At the the study of adsorption in BEEF-vdW (on RPBE's structures) level, a monoclinic Sm₃Pt₈Ge₃(20-1) slab in C2/m shows a BEEF-vdW ensemble spread of the O* binding energy of 0.37 eV, a BEEF-vdW ensemble spread in ΔE_ads(CO) of 0.11 eV and a σ_BEEF-vdW(ΔE_ads(O) − ΔE_ads(CO)) of 0.41 eV.

At the the study of adsorption in BEEF-vdW (on RPBE's structures) level, an orthorhombic Hf₃PbN(010) slab in Cmcm shows a BEEF-vdW ensemble spread of the O* binding energy of 0.34 eV.